amorphous SiO2 with 4.1 OH per nm², reaction O-H* + Ru(EtCp)2 → O-Ru(EtCp)* + EtCpH (Ru(EtCp)2 = bis(ethylcyclopentadienyl)ruthenium) at a full inhibitor layer of CF3COOH (bound by CF3COOH + OH* → C2O2F3* + H2O; 3.4 per nm²), 1.45 nm² cell, gas at 10 Pa by transition-state theory on rev-vdW-DF2//r²SCAN+rVV10 (remark: not checked against measurements; a higher saddle may lie on the way; crowded by its periodic images; from a constrained structure, not a true saddle; one patch of a glass that a learned potential made; the separated products may be too high; the slab has a lower form; with estimated vibrations) → log10 of the net turnover frequency in s⁻¹ at 150 °C, neglecting competing reactions -39.1, log10 of the net turnover frequency in s⁻¹ at 250 °C, neglecting competing reactions -32.3, log10 of the net turnover frequency in s⁻¹ at 350 °C, neglecting competing reactions -27.6